DFT results

[rev-vdW-DF2] TaWTe₄ (space group P6̄m2) (remark: doubtful: the average over energy may be far from the value at the Fermi level itself, and can even change the other way): D(E) averaged from about 0.4 eV below to about 0.4 eV above EF = 0.451 states/eV per atom
[GGA-PBE] CsRbSnBrCl₅ (space group Imm2): ΔH_mix relative to CsRbSnBr₆ (F4̄3m) and CsRbSnCl₆ (F4̄3m) = 1.975 meV per atom
[HSE06@PBE] HfO₂ (space group Pca2₁), (100) facet, 10.4 Å thick (remark: doubtful: a label or description may not fit the structure that was computed): CBM depth below vacuum = 2.4 eV [experiment: HfO2 (phase not stated): electron affinity 2.7 eV]
[HSE06@PBE] SnGe₃Si₂N₈ (space group Imm2), neutral tin-on-silicon antisite (Sn_Si), 28-atom simulation cell: calculated largest gap near EF = 3.355 eV, calculated E_LUMO − E_HOMO = 3.355 eV
[revPBE+D3(BJ)] Zn₂SSe (space group R3m), (112̄0) facet, 7.9 Å thick: calculated direct gap Eg,dir = 2.217 eV
[vdW-DF2] Pt3TeSe5 (space group P3m1): D(E) averaged from about 0.4 eV below to about 0.4 eV above EF = 0.285 states/eV per atom
[SevenNet-0+D3(BJ) (machine-learned potential)] Bi₃SbSe₂Te₄ (space group Cm): modulus of rigidity (Hill average) = 13.24 GPa, Hill-averaged Young's modulus = 36.09 GPa, νH = 0.363
[r²SCAN] rock-salt KF, (001) facet, 10.8 Å thick: ionisation energy = 6.3 eV [experiment: KF (Fm-3m): ionisation energy 10.44 eV (photoelectric threshold)]
[LDA] Hf₂CN (space group P4/mmm): average volume per atom = 12 Å^3/atom
[PET-OMat-S (machine-learned potential)] TiHfCN (space group P4/mmm), (110) facet, 8.9 Å thick: surface energy γ = 1.3 J m-2
[r²SCAN] W₂MoSi₆ (space group C2/m), (110) facet, 8.5 Å thick: workfunction = 4.6 eV
[WC] Ba₂GeSi (space group Amm2): D(E) averaged from about 0.2 eV below to about 0.2 eV above EF = 0.342 states/eV per atom